Simulation summary

PBEsol ΔSCF on r²SCAN+rVV10 geometries run on bare Mo(110), surface Mo atom (bonded to 10 Mo, and to 2 C and N of the adsorbate; level with the adsorbate-free surface's top heavy atom) beside the adsorbed product of the step aniline → NHPh* + H* (aniline dissociates at a bond to H), coverage 0.89 per nm² (remark: its lab check passed, but had no case like this; the product may have lower forms) finished: Mo 3d5/2 binding energy (referenced to the Fermi level, calibrated to one measured line) = 227.78 eV, ΔBE(Mo 3d5/2) vs. the substrate peak = -0.12 eV